Formula	System	Method	Remark	Result
amorphous InGaZnO4	O atom (neighbours Ga at 1.87 Å (which has 4 O), In at 2.16 Å (5 O), Zn at 2.26 Å (5 O), In at 2.34 Å (5 O); 2.39 Å from the defect) at an O vacancy (charge +2; the missing O was bonded to 3 In and 1 Zn; nearest metals Zn at 1.7 Å, In at 2.2 Å, In at 2.3 Å, Ga at 3.1 Å and Ga at 3.3 Å)	HSE06 on r2SCAN geometries	such values missed their lab check; a learned potential made the glass; includes a lasting rearrangement of the glass	oxygen-17 quadrupolar coupling C_Q -3.47 MHz; electric-field-gradient (EFG) asymmetry η 0.38
amorphous In2O3	O atom (bonded to 4 In; 3.04 Å from the defect) at an O vacancy (charge 0; the missing O was bonded to 3 In; nearest metals In at 1.7 Å, In at 2.1 Å, In at 2.3 Å, In at 3.3 Å and In at 4.0 Å)	HSE06 on r2SCAN geometries	such values missed their lab check; a learned potential made the glass; the structure isn't a minimum in HSE06; it may ionize in a larger cell	oxygen-17 quadrupolar coupling C_Q -1.53 MHz
amorphous mixed oxide of indium, gallium and zinc in the atomic proportions 2:1:1	O atom (bonded to 1 In, 1 Ga and 1 Zn at 1.86 to 2.05 Å), quenched, defect-free, sample ID 3	LAK on r2SCAN geometries	such values missed their lab check; a learned potential made the glass	oxygen-17 quadrupolar coupling C_Q 5.43 MHz
amorphous mixed oxide of indium, gallium and zinc in the atomic proportions 3:1:2	O atom (bonded to 4 In; 2.83 Å from the defect) at an O vacancy holding one H (charge +1; as H on metal; the missing O was bonded to 4 In; nearest metals In at 2.1 Å, In at 2.3 Å, In at 2.3 Å, In at 2.5 Å and Ga at 3.5 Å)	DFT (r2SCAN)	such values missed their lab check; a learned potential made the glass	oxygen-17 quadrupolar coupling C_Q -1.74 MHz; electric-field-gradient (EFG) asymmetry η 0.75